Calculations on NaH3Se2O6 (P2_1/c) with PBE yield a lattice constant a of 5.890 Å, a lattice constant b of 5.153 Å, a lattice constant c of 11.725 Å and a cell angle β of 117.67 degrees.

With r2SCAN0, we obtain for Pb2Nb2O3(SeO3)4 (C2/c) a calculated band gap of 4.92 eV. In the lab, Pb2Nb2O3(SeO3)4 (monoclinic) shows a band gap of 3.15 eV.